DFT results

formula & symmetry & case & theory & remark & result \\
\hline
GaAs (gallium monoarsenide) & - & As-site O, net magnetization 0 μB (q = +1), 1 μB (q = 0) & r²SCAN & one charge is never the lowest (negative U); from an extrapolated curve; such barriers missed their lab check, and real ones can be far lower & classical hole trapping barrier from configuration-coordinate potential energy curves, defect charge 0 before capture 0.11 eV \\
TiB₂ (titanium diboride) & P6/mmm, #191 & In diffusion via vacancies, replacing titanium, with a titanium-site vacancy as its partner & RPBE on r²SCAN geometries & not checked against measurements; may not be converged with the cell's size & Eb(solute–vacancy), with Eb > 0 for attraction 0.24 eV \\
a-SiO₂ with an areal Si-CH₃ density of 4.1 per nm² & - & one impact of a neutral 35 eV Ar atom, impinging along the normal, lateral distances 0.98 Å to H raised 1.2 Å above the top and 1.54 Å to H raised 1.4 Å above the top, 0 K slab, depths referenced to the host's top atom (positive below, negative above) & r²SCAN molecular dynamics & the total energy wasn't well conserved; one trajectory, not a mean; a learned potential made the glass & potential energy change at 36.3 fs 8.88 eV; potential energy change at 40.5 fs 10.96 eV; potential energy change at 91.6 fs 14.14 eV; potential energy change at 221.8 fs 13.27 eV; potential energy change at 327.3 fs 10.97 eV; potential energy change at 485.2 fs 7.80 eV \\
AlN (aluminium nitride) & - & H–Ca complex (Hᵢ–Ca(Al)), charge -1, spin 1/2, about Cs symmetry, nucleus: Al with 4 N at 1.82 to 1.91 Å, 3.91 Å from the atom with the most spin, mean of 2 alike & HSE06 & this charge is never the stable one; the isotropic part lacks core polarization & ²⁷Al Fermi contact coupling A_iso 37.6 MHz; ²⁷Al anisotropic hyperfine constant b (A∥ = a + 2b) 3.91 MHz \\